Simulation summary

Q: What does r2SCAN give for MgRuAl11 in C2/m?
A: The mean Bader effective charge QB of Mg is 1.57 e, the mean Bader effective charge QB of Ru is -4.84 e and the mean Bader effective charge QB of Al is 0.30 e.